Simulation summary

We ran SCAN+rVV10 on HfSiCSn (P3m1) and found that its volume is 18.4 A^3/atom. When HfTiNi2W2 (Imm2) is calculated with r2SCAN+rVV10, the DOS near EF (about ±0.2 eV) is 1.160 states/eV per atom.